Calculated properties

formula	space group	method	N(EF) [per eV per atom]
Ti4NbMn5	P4/mmm, No. 123	r2SCAN meta-GGA	0.75
NdCdGa	P-62m, No. 189	r2SCAN meta-GGA	0.13